DFT results

Task: estimate the PET-OMAD-S (machine-learned potential) result for LiZnSeCl in R3m, #160.
Answer: minimum optical phonon frequency ω_min at the Γ point (imaginary modes negative) 62.47 cm⁻¹, κl,avg (300 K) 7.508 W m-1 K-1, in-plane (⊥ c) lattice thermal conductivity at 300 K 9.382 W m-1 K-1, lattice thermal conductivity in the c direction at 300 K 3.759 W m-1 K-1 and orientation-averaged phonon thermal conductivity at 300 K for isotopically pure material 7.765 W m-1 K-1

Task: estimate the DFT (r2SCAN) result for ZrPt₈ in I4/mmm, #139.
Answer: minimum optical phonon frequency ω_min at the Γ point (imaginary modes negative) 89.35 cm⁻¹

Q: What does DFT (r2SCAN) give for CaCu₄As₂ in R3̄m, #166?
A: The minimum optical phonon frequency ω_min at the Γ point (imaginary modes negative) is 67.94 cm⁻¹.

Q: What does SOGGA give for In4GaAs3Sb2 in R3m (+1.5% biaxial strain in the (11-20) plane, other dimensions held)?
A: The minimum optical phonon frequency ω_min at the Γ point (imaginary modes negative) is 26.65 cm⁻¹.

Task: estimate the GFN1-xTB (tight binding) result for BP in P6̄m2, #187 (-2% strain applied along the [11̄00] axis).
Answer: minimum optical phonon frequency ω_min at the Γ point (imaginary modes negative) -273.9 cm⁻¹

Task: estimate the DFT (PBEsol) result for ordered Sr₂PCl₀.₅Br₀.₅ in P2/m, #10.
Answer: minimum optical phonon frequency ω_min at the Γ point (imaginary modes negative) 63.75 cm⁻¹, ε∞ (isotropic average) 5.618 and long-wavelength refractive index n∞ averaged over polarisation directions 2.370

Q: What does HSEsol give for Ta₂CrIr in P4/mmm, #123?
A: The minimum optical phonon frequency ω_min at the Γ point (imaginary modes negative) is 113.7 cm⁻¹.

Q: What does DFT (PBEsol) give for ZnSiPSb in Cc, #9 ((001) plane strained biaxially by +1.5%, remaining dimensions unchanged)?
A: The minimum optical phonon frequency ω_min at the Γ point (imaginary modes negative) is 70.30 cm⁻¹.

Task: estimate the BEEF-vdW result for In₆As₅N in P31m, #157 (+1% biaxial strain parallel to (101̄0)).
Answer: minimum optical phonon frequency ω_min at the Γ point (imaginary modes negative) 44.18 cm⁻¹

Task: estimate the PET-OMAD-S (machine-learned potential) result for Hf₂ScN in P6₃/mmc, #194 (+2.4% strain applied along the [112̄0] axis).
Answer: minimum optical phonon frequency ω_min at the Γ point (imaginary modes negative) 35.55 cm⁻¹

Task: estimate the DFT (r2SCAN) result for Sn₂S₅ in C2/m, #12.
Answer: minimum optical phonon frequency ω_min at the Γ point (imaginary modes negative) -279.9 cm⁻¹

Q: What does DFT (PBEsol) give for SnSi₃CGe₃ in Pmm2, #25?
A: The minimum optical phonon frequency ω_min at the Γ point (imaginary modes negative) is 87.91 cm⁻¹.